Computed values

Compound; Symmetry; Theory; Result
orthorhombic CuAg2PTe4; Pmn21; HSEsol; volume 27.8 Å³ per atom
Sc2GeSe; I41/amd; r2SCAN meta-GGA; "shear modulus 55 GPa; Young's modulus 134 GPa"